unsupported 8-cation-layer ZrO2 (110) slab cleaved from the cubic Fm-3m phase, after adsorption of 2 H2O per 36 Å² on each of the two surfaces
functional: r2SCAN+rVV10
remark: not checked against measurements; the film left that phase as it relaxed, and what it became depends on the search
excess stress per face along the cell's 5.08 Å edge (positive if tensile): -2.40 N/m
excess stress per face perpendicular to the cell's 5.08 Å edge (positive if tensile): -3.91 N/m
magnitude of the shear excess stress per face along the cell's 5.08 Å edge: 0.04 N/m